DFT (r2SCAN) gives monoclinic Dy2(SO3)2(SO4)·2H2O in C2/c an elastic constant (C46) of -7.0 GPa.